Relaxed structures from a DFT study of these cases:
- B on Si's site with added H near the interface of Si4O5N2 on Si(001)
- B on Si's site near the interface of Si4O5N2 on Si(001)

They can include metastable forms and reference structures, such as a clean host or a free molecule. Learned potentials proposed many of the starting structures, and made any amorphous part.

A periodic cell (BH6N22O54Si153, charge -1), relaxed in r2SCAN:
236
Lattice="11.5491 0 0 0 11.5491 0 -0.5436 -0.5228 28.8671" pbc="T T T"
O 10.911 7.295 0.152
O 3.303 11.327 0.317
O 0.397 11.354 0.296
Si 10.301 11.42 0.492
Si 2.195 3.561 0.639
Si 9.299 3.845 0.569
O 5.143 6.032 0.589
Si 4.946 11.253 0.619
Si 4.569 7.544 0.651
Si 5.197 3.288 0.82
Si 9.468 7.452 0.995
Si 2.269 7.605 1.012
Si 1.846 11.358 1.117
Si 9.558 1.792 1.808
O 5.547 8.08 1.841
Si 5.466 5.242 2.034
Si 1.788 5.535 2.006
Si 9.55 9.585 1.958
Si 5.483 1.462 2.129
Si 1.835 1.836 2.225
Si 9.372 5.524 2.223
Si 5.53 9.671 2.289
Si 1.817 9.436 2.386
Si 7.579 1.731 3.261
Si 11.35 1.868 3.408
Si 7.384 5.617 3.412
Si 11.4 5.571 3.419
Si 7.613 9.665 3.393
Si 3.64 5.571 3.498
Si 11.334 9.47 3.519
Si 3.693 1.734 3.627
Si 3.688 9.582 3.749
Si 7.49 3.664 4.731
Si 7.493 7.62 4.706
Si 7.577 -0.05 4.824
Si 11.355 -0.084 4.793
Si 11.35 7.508 4.811
Si 3.689 3.7 4.908
Si 11.374 3.717 4.852
Si 3.693 7.522 4.875
Si 3.64 -0.082 5.062
Si 9.401 7.543 6.138
Si 5.657 -0.095 6.24
Si 9.467 -0.083 6.206
Si 1.738 3.7 6.234
Si 5.633 3.694 6.208
Si 9.411 3.72 6.156
Si 1.729 7.548 6.189
Si 5.635 7.568 6.188
Si 1.662 -0.091 6.264
Si 9.413 5.64 7.545
Si 1.702 9.492 7.538
Si 9.437 9.491 7.511
Si 1.716 1.811 7.624
Si 5.622 1.809 7.607
Si 9.444 1.829 7.58
Si 1.737 5.642 7.581
Si 5.641 5.638 7.558
Si 5.613 9.496 7.554
Si 3.674 1.796 8.934
Si 3.689 5.653 8.923
Si 11.348 5.651 8.933
Si 3.644 9.516 8.872
Si 7.533 9.496 8.914
Si 11.348 9.505 8.906
Si 7.531 1.825 8.966
Si 11.353 1.819 8.971
Si 7.527 5.633 8.956
Si -0.186 -0.132 10.304
Si 3.656 -0.137 10.274
Si 7.516 -0.122 10.283
Si -0.182 3.731 10.325
Si 3.679 3.715 10.294
Si -0.183 7.607 10.277
Si 3.648 7.616 10.258
Si 7.521 7.575 10.282
Si 7.525 3.732 10.358
Si 5.577 -0.137 11.631
Si 9.45 7.607 11.63
Si 5.572 7.653 11.61
Si 1.757 -0.139 11.669
Si 9.427 -0.117 11.652
Si 1.761 3.708 11.672
Si 5.571 3.733 11.7
Si 9.465 3.713 11.706
Si 1.737 7.596 11.663
Si 5.478 5.747 12.949
Si 5.559 1.748 13.024
Si 1.746 5.643 13.005
Si 9.541 5.691 12.969
Si 9.392 9.524 13.01
Si 1.746 1.779 13.054
Si 9.444 1.766 13.069
Si 1.788 9.511 13.068
Si 5.63 9.541 13.055
Si 7.509 5.834 14.073
Si -0.235 9.484 14.304
Si -0.174 1.714 14.444
Si 3.668 1.788 14.442
Si 7.473 1.752 14.393
Si -0.125 5.624 14.431
Si 3.603 5.792 14.444
Si 3.758 9.488 14.454
Si 7.538 9.629 14.496
Si 7.306 3.901 15.289
Si 7.521 7.583 15.644
Si 3.634 3.796 15.716
Si 0.047 7.638 15.686
Si -0.153 -0.254 15.801
Si 3.659 -0.144 15.831
Si -0.294 3.631 15.804
Si 7.601 -0.015 16.04
Si 3.538 7.67 15.983
Si 9.053 3.894 16.737
Si 5.599 4.493 16.812
Si 9.559 7.164 16.777
B 1.671 8.282 16.938
H 1.786 1.772 16.986
Si 1.735 3.266 16.993
Si 5.679 6.878 16.956
Si 1.742 10.552 16.969
Si 5.546 -0.061 17.289
Si 9.676 -0.077 17.442
N 9.317 5.472 17.368
O 8.29 2.805 17.78
O 1.405 7.77 18.235
O 5.38 10.086 18.203
O 6.016 3.96 18.348
N 5.636 1.334 18.413
O 10.19 1.098 18.502
O 6.25 6.973 18.511
N 9.81 7.628 18.454
O 9.482 10.21 18.456
Si 6.881 2.604 18.591
O 1.975 3.689 18.567
Si 9.706 5.993 18.927
Si 1.833 -0.194 19.253
Si 9.396 8.926 19.44
O 11.1 5.362 19.457
Si 4.43 9.9 19.535
N 3.55 -0.146 19.569
O 3.433 8.62 19.586
Si 1.82 8.298 19.69
Si 4.526 1.273 19.774
N 1.051 1.393 19.817
Si 7.128 7.044 19.869
Si 10.873 1.27 19.977
Si 1.91 2.954 20.018
N 7.799 8.643 20.006
O 7.394 2.304 20.092
N 8.473 5.899 20.099
N 1.204 9.908 20.113
N 3.466 2.46 20.58
O 1.364 7.012 20.664
O 7.57 -0.327 20.789
Si 0.441 5.624 20.788
O 10.346 9.015 20.806
O 5.412 9.693 20.808
O 10.622 -0.038 20.882
O 10.181 2.456 20.865
H 6.154 6.817 20.938
O 1.293 4.198 20.972
Si 7.016 9.723 21.053
Si 7.052 1.159 21.209
Si -0.095 10.163 21.194
N 5.371 1.114 21.327
Si 9.014 5.615 21.699
N 10.749 5.836 22.014
H 2.925 0.441 22.094
Si 3.882 1.55 22.062
Si 9.276 2.635 22.223
O 8.644 4.119 22.194
O 8.014 1.622 22.426
O 8.102 6.652 22.559
O 7.32 9.246 22.592
O 0.506 10.383 22.701
Si 7.235 7.791 23.299
O 5.644 7.409 23.363
O 10.192 2.415 23.534
O 3.948 2.015 23.63
H 1.292 4.755 23.713
Si 10.959 6.147 23.695
O 10.799 7.735 24.052
Si 1.004 10.887 24.178
H 7.073 4.375 24.326
N 0.86 5.455 24.302
O 3.228 8.082 24.334
O 2.517 -0.086 24.385
O 9.657 5.522 24.462
O 0.072 0.559 24.675
Si 4.71 7.505 24.68
Si 3.586 1.027 24.909
Si 10.484 1.668 24.931
N 7.837 7.737 24.908
N 0.878 9.473 25.132
N 7.112 4.942 25.162
Si 8.389 6.076 25.307
Si 10.903 8.743 25.325
O 4.921 0.264 25.419
O 4.602 6.021 25.37
O 9.79 9.909 25.419
Si 2.198 8.494 25.542
O 9.201 0.918 25.581
N 5.381 8.614 25.814
O 10.967 2.798 25.971
Si 1.349 5.544 25.954
Si 7.063 8.824 26.019
N 7.275 10.548 26.017
O 3.039 1.947 26.126
Si 5.736 5.139 26.159
O 1.816 7.069 26.218
Si 8.903 11.013 26.228
O 2.478 4.464 26.382
Si 5.937 -0.086 26.651
O 10.875 7.905 26.704
O 2.963 9.374 26.652
N 5.101 3.667 26.786
N 8.868 6.145 26.937
Si 3.405 3.284 27.003
N 0.007 5.254 27.003
Si 4.459 9.099 27.166
O 6.492 1.294 27.301
Si -0.399 3.617 27.342
O 6.293 6.028 27.411
Si 10.456 6.506 27.416
O 7.458 8.377 27.538
O 9.232 11.015 27.822
Si 6.083 2.751 27.923
Si 7.626 6.792 27.939
N 5.102 10.536 27.878
O 0.729 2.826 28.178
O 4.384 7.888 28.217
O 9.904 3.606 28.339
O 7.441 3.444 28.462
H 1.203 7.339 28.527
N 3.193 2.989 28.72

A periodic cell (BH6N22O54Si153, charge -1), relaxed in r2SCAN:
236
Lattice="11.5491 0 0 0 11.5491 0 -0.5436 -0.5228 28.8671" pbc="T T T"
O 10.911 7.299 0.146
O 3.3 11.325 0.315
O 0.395 11.353 0.296
Si 10.299 11.418 0.488
Si 2.197 3.559 0.636
Si 9.3 3.844 0.571
O 5.143 6.031 0.59
Si 4.944 11.249 0.616
Si 4.568 7.542 0.651
Si 5.2 3.288 0.819
Si 9.468 7.451 0.99
Si 2.267 7.605 1.011
Si 1.845 11.357 1.118
Si 9.555 1.79 1.807
O 5.542 8.079 1.843
Si 5.464 5.243 2.035
Si 1.785 5.535 2.005
Si 9.546 9.584 1.957
Si 5.479 1.46 2.129
Si 1.832 1.835 2.225
Si 9.369 5.525 2.224
Si 5.525 9.671 2.29
Si 1.813 9.436 2.388
Si 7.575 1.731 3.263
Si 11.346 1.868 3.409
Si 7.381 5.62 3.415
Si 11.396 5.572 3.421
Si 7.609 9.666 3.394
Si 3.636 5.572 3.498
Si 11.328 9.471 3.52
Si 3.689 1.735 3.627
Si 3.683 9.583 3.751
Si 7.485 3.666 4.733
Si 7.486 7.623 4.711
Si 11.346 -0.083 4.797
Si 7.571 -0.049 4.827
Si 11.342 7.511 4.816
Si 3.683 3.701 4.91
Si 11.367 3.718 4.854
Si 3.686 7.524 4.878
Si 3.632 -0.08 5.064
Si 9.393 7.548 6.148
Si 5.649 -0.092 6.242
Si 9.458 -0.08 6.215
Si 1.73 3.703 6.235
Si 5.626 3.697 6.21
Si 9.403 3.723 6.16
Si 1.721 7.552 6.193
Si 5.627 7.571 6.192
Si 1.653 -0.087 6.267
Si 1.69 9.497 7.542
Si 9.424 9.496 7.526
Si 1.706 1.815 7.627
Si 5.612 1.813 7.61
Si 9.433 1.834 7.588
Si 1.728 5.645 7.584
Si 5.631 5.64 7.562
Si 9.402 5.643 7.552
Si 5.602 9.5 7.559
Si 3.663 1.801 8.938
Si 3.678 5.657 8.927
Si 11.339 5.656 8.938
Si 3.631 9.523 8.875
Si 7.514 9.503 8.93
Si 11.34 9.513 8.917
Si 7.517 1.832 8.973
Si 11.344 1.825 8.977
Si 7.514 5.637 8.963
Si -0.194 -0.12 10.316
Si 3.642 -0.131 10.278
Si 7.495 -0.11 10.298
Si -0.193 3.737 10.332
Si 3.665 3.72 10.3
Si -0.193 7.611 10.284
Si 3.632 7.623 10.258
Si 7.5 7.576 10.294
Si 7.505 3.737 10.367
Si 5.551 -0.118 11.649
Si 9.436 7.615 11.631
Si 5.545 7.656 11.622
Si 1.752 -0.127 11.683
Si 9.413 -0.107 11.657
Si 1.75 3.715 11.681
Si 5.55 3.742 11.715
Si 9.449 3.72 11.708
Si 1.728 7.598 11.672
Si 1.73 5.645 13.021
Si 9.519 5.697 12.969
Si 5.437 5.752 12.971
Si 9.385 9.531 13.012
Si 1.743 1.793 13.073
Si 5.519 1.768 13.054
Si 9.424 1.776 13.075
Si 1.779 9.517 13.073
Si 5.617 9.551 13.057
Si 7.482 5.856 14.065
Si -0.243 9.482 14.308
Si -0.185 1.695 14.442
Si 7.449 1.763 14.398
Si -0.147 5.612 14.434
Si 3.637 1.83 14.507
Si 3.563 5.794 14.497
Si 3.747 9.501 14.456
Si 7.528 9.643 14.492
Si 7.237 3.922 15.261
Si 7.505 7.599 15.64
Si 0.035 7.631 15.685
Si -0.165 -0.259 15.809
Si 3.644 -0.137 15.839
Si 11.105 3.597 15.776
Si 3.62 3.829 15.839
Si 7.593 -0.006 16.039
Si 3.526 7.691 15.994
Si 8.962 3.907 16.696
Si 5.609 4.522 16.82
Si 9.54 7.166 16.763
B 1.657 8.289 16.936
Si 5.674 6.901 16.965
Si 1.734 10.555 16.971
O 0.54 3.587 17.103
Si 5.542 -0.064 17.285
H 2.341 1.757 17.344
N 9.29 5.471 17.349
Si 9.666 -0.066 17.448
Si 2.082 3.235 17.536
O 8.258 2.794 17.753
O 1.393 7.777 18.235
O 5.388 10.081 18.198
N 5.636 1.331 18.409
O 6.014 3.969 18.356
N 9.788 7.63 18.437
O 10.179 1.107 18.507
O 6.241 6.988 18.522
O 9.474 10.215 18.455
Si 6.869 2.604 18.589
Si 9.688 5.993 18.905
Si 1.838 -0.194 19.246
O 11.094 5.392 19.428
Si 9.393 8.926 19.433
Si 4.436 9.892 19.529
N 3.555 -0.157 19.566
O 3.436 8.614 19.574
Si 1.821 8.31 19.685
Si 4.541 1.251 19.773
N 1.058 1.385 19.815
Si 1.979 2.946 19.904
Si 7.129 7.043 19.874
Si 10.881 1.278 19.973
N 7.802 8.639 20.012
O 7.393 2.301 20.087
N 8.472 5.892 20.093
N 1.21 9.914 20.114
N 3.498 2.452 20.565
Si 0.449 5.64 20.744
O 1.366 7.027 20.658
O 7.579 -0.333 20.785
O 1.353 4.234 20.799
O 10.352 9.017 20.794
O 5.417 9.684 20.804
O 10.623 -0.033 20.876
O 10.195 2.465 20.865
H 6.159 6.811 20.947
Si 7.02 9.721 21.054
Si 7.061 1.154 21.205
Si -0.095 10.168 21.189
N 5.382 1.091 21.331
Si 9.026 5.609 21.689
N 10.771 5.812 21.998
H 2.928 0.44 22.086
Si 3.893 1.541 22.057
Si 9.287 2.635 22.22
O 8.65 4.118 22.194
O 8.026 1.619 22.419
O 8.125 6.656 22.55
O 7.323 9.246 22.594
O 0.501 10.39 22.699
Si 7.247 7.787 23.294
O 5.656 7.399 23.36
O 10.201 2.411 23.533
O 3.957 2.01 23.625
H 1.317 4.756 23.713
Si 10.972 6.137 23.681
O 10.811 7.728 24.035
Si 1.007 10.887 24.175
H 7.08 4.37 24.32
N 0.869 5.447 24.3
O 3.236 8.075 24.329
O 2.522 -0.088 24.379
O 9.668 5.519 24.452
O 0.081 0.559 24.684
Si 4.718 7.497 24.675
Si 3.591 1.024 24.905
Si 10.487 1.665 24.931
N 7.847 7.731 24.904
N 0.883 9.467 25.122
N 7.121 4.936 25.156
Si 8.399 6.069 25.3
Si 10.909 8.735 25.31
O 4.925 0.259 25.418
O 4.609 6.012 25.363
O 9.795 9.902 25.409
Si 2.205 8.49 25.534
O 9.203 0.91 25.574
N 5.387 8.605 25.811
O 10.955 2.798 25.975
Si 1.354 5.541 25.954
Si 7.069 8.817 26.014
N 7.279 10.541 26.014
O 3.044 1.944 26.12
Si 5.744 5.132 26.154
O 1.822 7.066 26.214
Si 8.908 11.004 26.222
O 2.485 4.461 26.38
Si 5.941 -0.092 26.649
O 2.969 9.37 26.643
O 10.877 7.897 26.689
N 5.107 3.661 26.783
N 8.873 6.136 26.932
Si 3.411 3.28 27.001
N 0.013 5.252 27.003
Si 4.463 9.092 27.163
O 6.495 1.287 27.302
Si -0.397 3.616 27.345
O 6.298 6.021 27.407
Si 10.46 6.503 27.41
O 7.465 8.369 27.533
O 9.238 11.008 27.816
Si 6.088 2.746 27.922
Si 7.632 6.784 27.933
N 5.104 10.53 27.876
O 0.735 2.821 28.172
O 4.385 7.883 28.215
O 9.915 3.612 28.353
O 7.449 3.438 28.455
H 1.202 7.343 28.526
N 3.197 2.987 28.718

A periodic cell (BH6N22O54Si153, net moment 1 μB), relaxed in r2SCAN:
236
Lattice="11.5491 0 0 0 11.5491 0 -0.5436 -0.5228 28.8671" pbc="T T T"
O 10.914 7.286 0.151
O 0.398 11.35 0.31
O 3.306 11.323 0.333
Si 10.303 11.416 0.501
Si 9.302 3.839 0.554
O 5.149 6.024 0.596
Si 4.95 11.253 0.621
Si 2.194 3.559 0.655
Si 4.577 7.537 0.652
Si 5.187 3.28 0.82
Si 9.473 7.445 0.994
Si 2.276 7.588 1.018
Si 1.848 11.351 1.127
Si 9.564 1.789 1.815
O 5.559 8.073 1.839
Si 5.472 5.231 2.037
Si 1.799 5.526 2.033
Si 9.556 9.575 1.965
Si 5.487 1.458 2.137
Si 1.84 1.829 2.242
Si 9.388 5.513 2.221
Si 5.538 9.663 2.289
Si 1.821 9.42 2.388
Si 7.585 1.72 3.268
Si 11.354 1.858 3.419
Si 7.397 5.597 3.414
Si 11.405 5.556 3.434
Si 7.62 9.65 3.396
Si 3.655 5.556 3.514
Si 11.34 9.455 3.521
Si 3.701 1.721 3.637
Si 3.693 9.564 3.746
Si 7.499 3.648 4.744
Si 7.501 7.604 4.709
Si 7.585 -0.068 4.827
Si 11.358 7.497 4.823
Si 11.364 11.446 4.798
Si 3.702 3.682 4.928
Si 11.378 3.701 4.872
Si 3.703 7.51 4.884
Si 3.646 11.445 5.064
Si 9.407 7.532 6.146
Si 9.475 -0.106 6.207
Si 1.748 3.68 6.248
Si 5.647 3.669 6.23
Si 9.414 3.698 6.177
Si 1.739 7.533 6.197
Si 5.645 7.555 6.195
Si 5.662 11.427 6.236
Si 1.671 -0.114 6.269
Si 9.444 9.478 7.524
Si 1.726 1.78 7.632
Si 5.632 1.767 7.617
Si 9.452 1.792 7.59
Si 1.746 5.627 7.589
Si 5.65 5.626 7.566
Si 9.42 5.63 7.552
Si 1.714 9.472 7.552
Si 5.621 9.481 7.566
Si 3.683 1.751 8.943
Si 3.699 5.635 8.928
Si 11.355 5.634 8.937
Si 3.655 9.497 8.889
Si 7.539 9.493 8.929
Si 11.357 9.486 8.916
Si 7.54 1.757 8.977
Si 11.363 1.778 8.976
Si 7.535 5.633 8.964
Si -0.172 -0.163 10.329
Si 3.66 -0.17 10.309
Si -0.175 3.699 10.306
Si 3.686 3.682 10.277
Si 7.526 3.692 10.301
Si -0.17 7.587 10.284
Si 3.662 7.594 10.271
Si 7.534 7.585 10.297
Si 7.527 -0.166 10.356
Si 1.768 3.66 11.649
Si 9.445 3.659 11.645
Si 9.467 7.614 11.645
Si 5.587 7.662 11.631
Si 1.759 -0.175 11.712
Si 5.561 -0.169 11.7
Si 9.468 -0.165 11.715
Si 5.598 3.696 11.652
Si 1.748 7.565 11.672
Si 9.498 5.634 12.871
Si 5.523 5.705 12.878
Si 5.554 1.768 13.035
Si 1.758 5.589 12.969
Si 1.745 1.758 13.073
Si 9.454 1.766 13.069
Si 1.804 9.459 13.109
Si 9.475 9.481 13.115
Si 5.594 9.508 13.15
Si 7.521 5.787 14.065
Si -0.196 5.47 14.291
Si 3.676 5.693 14.343
Si 7.486 1.728 14.39
Si -0.182 1.73 14.469
Si 3.665 1.832 14.462
Si -0.132 9.36 14.469
Si 7.559 9.612 14.528
Si 3.69 9.402 14.587
Si 7.312 3.862 15.291
Si 7.525 7.549 15.621
Si 0.07 7.317 15.662
Si -0.177 -0.24 15.805
Si 3.735 -0.109 15.806
Si 3.565 3.834 15.773
Si -0.218 3.647 15.861
Si 3.537 7.416 15.978
Si 7.624 -0.017 16.056
Si 9.077 3.857 16.74
Si 5.6 4.455 16.799
Si 9.55 7.083 16.767
Si 1.753 0.205 17.008
H 1.738 1.703 17.025
Si 5.707 6.819 16.953
B 1.669 6.943 16.998
Si 1.705 4.601 17.111
Si 5.577 -0.04 17.306
N 9.28 5.43 17.395
Si 9.688 -0.049 17.479
O 8.3 2.767 17.773
O 1.419 7.744 18.143
O 5.369 10.112 18.203
O 6.036 3.958 18.342
N 5.646 1.345 18.423
N 9.788 7.622 18.421
O 10.228 1.112 18.535
O 1.979 3.785 18.546
O 6.253 6.967 18.506
O 9.472 10.222 18.456
Si 6.896 2.604 18.601
Si 9.683 5.993 18.941
Si 1.841 -0.063 19.328
Si 9.386 8.924 19.421
O 11.096 5.394 19.456
O 3.411 8.653 19.517
Si 4.419 9.926 19.535
N 3.555 -0.113 19.607
Si 1.8 8.327 19.585
Si 4.532 1.315 19.782
N 1.049 1.494 19.918
Si 7.116 7.056 19.876
Si 10.876 1.317 20.03
Si 1.921 3.058 19.998
N 7.792 8.655 20.003
N 1.17 9.957 19.975
O 7.398 2.316 20.104
N 8.461 5.914 20.113
N 3.48 2.528 20.551
O 1.329 7.09 20.622
O 7.547 -0.309 20.797
Si 0.431 5.689 20.792
O 10.362 9.018 20.766
O 5.4 9.688 20.801
O 10.636 -0.018 20.903
O 10.145 2.486 20.894
H 6.133 6.836 20.938
O 1.314 4.288 20.977
Si 7.005 9.735 21.055
Si -0.081 10.168 21.144
Si 7.038 1.178 21.227
N 5.357 1.153 21.339
Si 9.003 5.639 21.716
N 10.738 5.87 22.015
H 2.877 0.541 22.078
Si 3.867 1.62 22.059
O 8.617 4.149 22.215
Si 9.246 2.665 22.254
O 7.991 1.643 22.45
O 8.092 6.684 22.559
O 7.308 9.265 22.593
O 0.588 10.342 22.631
Si 7.224 7.813 23.309
O 5.636 7.424 23.367
O 3.944 2.049 23.637
O 10.163 2.454 23.561
H 1.275 4.761 23.706
Si 10.951 6.163 23.701
O 10.786 7.748 24.059
Si 1.018 10.876 24.126
H 7.066 4.385 24.331
N 0.853 5.465 24.297
O 3.225 8.091 24.335
O 2.52 -0.073 24.363
O 9.646 5.534 24.458
O 0.048 0.537 24.573
Si 4.705 7.514 24.685
Si 3.582 1.041 24.902
Si 10.498 1.661 24.922
N 7.829 7.751 24.915
N 0.877 9.482 25.11
N 7.105 4.953 25.166
Si 8.38 6.088 25.308
Si 10.903 8.754 25.331
O 4.917 0.277 25.416
O 4.596 6.031 25.377
O 9.786 9.913 25.434
Si 2.191 8.499 25.538
O 9.224 0.924 25.605
N 5.374 8.624 25.82
O 11.041 2.763 25.965
Si 1.342 5.546 25.951
Si 7.057 8.835 26.03
N 7.274 10.559 26.025
O 3.031 1.948 26.128
Si 5.73 5.147 26.165
O 1.808 7.072 26.214
Si 8.904 11.019 26.241
O 2.469 4.466 26.387
Si 5.932 -0.075 26.649
O 10.884 7.91 26.709
O 2.95 9.375 26.656
N 5.093 3.675 26.793
N 8.864 6.158 26.937
Si 3.398 3.285 27.004
N -0.003 5.249 26.995
Si 4.448 9.105 27.169
O 6.492 1.302 27.303
Si -0.397 3.607 27.331
O 6.289 6.034 27.419
Si 10.456 6.508 27.411
O 7.45 8.384 27.55
O 9.228 11.013 27.838
Si 6.072 2.755 27.925
Si 7.623 6.798 27.941
N 5.094 10.544 27.878
O 0.706 2.835 28.216
O 4.377 7.896 28.224
O 9.866 3.574 28.278
O 7.415 3.453 28.496
H 1.207 7.306 28.531
N 3.183 2.985 28.725

A periodic cell (BH6N22O54Si153, net moment 1 μB), relaxed in r2SCAN:
236
Lattice="11.5491 0 0 0 11.5491 0 -0.5436 -0.5228 28.8671" pbc="T T T"
O 10.916 7.295 0.147
O 3.304 11.324 0.318
O 0.398 11.352 0.298
Si 10.303 11.416 0.493
Si 2.2 3.559 0.648
Si 9.303 3.842 0.566
O 5.149 6.027 0.592
Si 4.947 11.249 0.62
Si 4.572 7.538 0.652
Si 5.201 3.284 0.823
Si 9.473 7.447 0.992
Si 2.271 7.597 1.013
Si 1.847 11.355 1.119
Si 9.558 1.788 1.808
O 5.547 8.075 1.843
Si 5.469 5.238 2.037
Si 1.789 5.531 2.015
Si 9.549 9.58 1.956
Si 5.482 1.457 2.133
Si 1.835 1.831 2.231
Si 9.376 5.519 2.223
Si 5.529 9.667 2.289
Si 1.815 9.43 2.383
Si 7.579 1.725 3.264
Si 11.347 1.863 3.411
Si 7.387 5.612 3.415
Si 11.398 5.565 3.425
Si 7.612 9.658 3.391
Si 3.642 5.566 3.503
Si 11.331 9.464 3.517
Si 3.693 1.729 3.631
Si 3.684 9.576 3.745
Si 7.487 3.658 4.734
Si 7.489 7.616 4.707
Si 7.573 -0.059 4.824
Si 11.344 7.505 4.813
Si 11.348 11.457 4.793
Si 3.687 3.693 4.914
Si 11.367 3.71 4.858
Si 3.687 7.519 4.875
Si 3.632 -0.091 5.061
Si 9.396 7.542 6.142
Si 5.649 -0.108 6.234
Si 9.46 -0.094 6.21
Si 1.733 3.694 6.237
Si 5.631 3.685 6.215
Si 9.403 3.711 6.165
Si 1.722 7.544 6.189
Si 5.629 7.564 6.186
Si 1.654 -0.099 6.262
Si 9.403 5.638 7.547
Si 1.69 9.486 7.539
Si 9.424 9.485 7.524
Si 1.706 1.8 7.623
Si 5.613 1.79 7.605
Si 9.433 1.814 7.586
Si 1.728 5.639 7.58
Si 5.632 5.636 7.557
Si 5.601 9.489 7.555
Si 3.663 1.778 8.931
Si 3.679 5.648 8.921
Si 11.339 5.647 8.932
Si 3.63 9.509 8.872
Si 7.513 9.491 8.925
Si 11.341 9.499 8.914
Si 7.515 1.798 8.971
Si 11.345 1.804 8.972
Si 7.515 5.64 8.956
Si 3.64 -0.15 10.28
Si -0.194 -0.14 10.318
Si 7.495 -0.142 10.314
Si -0.195 3.722 10.314
Si 3.666 3.702 10.28
Si 7.5 3.723 10.326
Si -0.193 7.599 10.284
Si 3.634 7.611 10.258
Si 7.5 7.577 10.301
Si 9.439 7.613 11.636
Si 5.542 7.655 11.63
Si 1.75 -0.148 11.687
Si 5.541 -0.143 11.661
Si 9.422 -0.139 11.671
Si 1.751 3.686 11.656
Si 5.559 3.731 11.679
Si 9.43 3.696 11.663
Si 1.729 7.577 11.669
Si 5.446 5.729 12.945
Si 9.481 5.663 12.92
Si 5.538 1.772 13.022
Si 9.407 1.772 13.045
Si 1.726 5.61 12.995
Si 1.74 1.777 13.066
Si 1.782 9.491 13.081
Si 5.599 9.535 13.097
Si 9.413 9.51 13.058
Si 7.473 5.834 14.062
Si -0.189 5.507 14.347
Si -0.212 1.684 14.409
Si 7.452 1.754 14.387
Si -0.193 9.434 14.372
Si 3.663 1.849 14.459
Si 3.572 5.732 14.456
Si 3.706 9.478 14.509
Si 7.531 9.64 14.509
Si 7.24 3.902 15.262
Si -0.043 7.459 15.63
Si 7.485 7.586 15.629
Si -0.194 -0.239 15.806
Si 3.737 -0.087 15.8
Si 11.086 3.563 15.771
Si 3.634 3.803 15.849
Si 7.616 0.002 16.047
Si 3.562 7.584 15.986
Si 8.955 3.882 16.707
Si 5.622 4.496 16.83
Si 9.489 7.122 16.77
B 1.633 7.694 16.841
Si 1.768 -0.293 17
Si 5.693 6.863 16.985
O 0.54 3.62 17.085
Si 5.582 -0.035 17.298
H 2.281 1.764 17.372
N 9.259 5.444 17.371
Si 9.671 -0.046 17.477
Si 2.073 3.285 17.552
O 8.265 2.765 17.763
O 1.347 7.903 18.137
O 5.383 10.109 18.191
N 5.646 1.344 18.429
O 6.034 3.973 18.37
N 9.77 7.625 18.426
O 10.216 1.117 18.53
O 6.242 6.987 18.536
O 9.47 10.224 18.462
Si 6.883 2.606 18.613
Si 9.672 5.987 18.916
Si 1.848 -0.09 19.326
O 11.094 5.404 19.419
Si 9.383 8.926 19.428
O 3.415 8.649 19.498
Si 4.434 9.92 19.52
N 3.563 -0.125 19.593
Si 1.806 8.38 19.628
Si 4.556 1.284 19.798
N 1.058 1.45 19.903
Si 1.989 3 19.936
Si 7.125 7.048 19.896
Si 10.876 1.312 20.017
N 7.798 8.647 20.019
O 7.402 2.31 20.11
N 8.467 5.898 20.107
N 1.187 9.969 20.051
N 3.514 2.493 20.573
O 1.342 7.086 20.56
Si 0.44 5.683 20.736
O 7.565 -0.322 20.795
O 1.377 4.303 20.807
O 10.367 9.021 20.771
O 5.405 9.68 20.791
O 10.618 -0.013 20.901
O 10.175 2.495 20.887
H 6.147 6.819 20.959
Si 7.01 9.729 21.063
Si 7.064 1.165 21.232
Si -0.098 10.183 21.181
N 5.383 1.115 21.352
Si 9.025 5.631 21.707
N 10.776 5.846 21.994
H 2.917 0.491 22.088
Si 3.897 1.579 22.08
O 8.642 4.144 22.214
Si 9.275 2.661 22.252
O 8.024 1.633 22.445
O 8.125 6.692 22.542
O 7.306 9.262 22.6
O 0.549 10.372 22.667
Si 7.241 7.803 23.308
O 5.654 7.405 23.363
O 3.961 2.032 23.645
O 10.198 2.441 23.552
H 1.256 4.701 23.739
Si 10.977 6.154 23.689
O 10.818 7.741 24.038
Si 1.019 10.886 24.161
H 7.079 4.376 24.32
N 0.872 5.454 24.295
O 3.239 8.082 24.327
O 2.528 -0.077 24.37
O 9.661 5.534 24.436
O 0.071 0.553 24.631
Si 4.718 7.501 24.682
Si 3.593 1.03 24.918
Si 10.497 1.666 24.935
N 7.848 7.741 24.909
N 0.888 9.476 25.116
N 7.119 4.944 25.155
Si 8.398 6.077 25.303
Si 10.913 8.745 25.319
O 4.927 0.263 25.421
O 4.608 6.016 25.366
O 9.798 9.909 25.413
Si 2.207 8.495 25.534
O 9.215 0.916 25.583
N 5.388 8.609 25.816
O 10.998 2.784 25.976
Si 1.355 5.542 25.954
Si 7.069 8.823 26.025
N 7.281 10.546 26.017
O 3.039 1.943 26.134
Si 5.743 5.135 26.157
O 1.818 7.069 26.206
Si 8.91 11.01 26.229
O 2.483 4.461 26.381
O 2.969 9.373 26.645
Si 5.943 -0.088 26.655
O 10.884 7.901 26.692
N 5.106 3.664 26.786
N 8.877 6.142 26.93
Si 3.41 3.283 27.009
N 0.014 5.25 27.001
Si 4.463 9.095 27.167
O 6.499 1.291 27.304
Si -0.389 3.613 27.347
O 6.3 6.025 27.408
Si 10.464 6.505 27.412
O 7.467 8.372 27.541
O 9.238 11.009 27.822
Si 6.087 2.748 27.925
Si 7.634 6.785 27.936
N 5.106 10.532 27.879
O 0.732 2.825 28.191
O 4.383 7.884 28.217
O 9.902 3.601 28.329
O 7.442 3.445 28.466
H 1.206 7.327 28.526
N 3.196 2.989 28.726
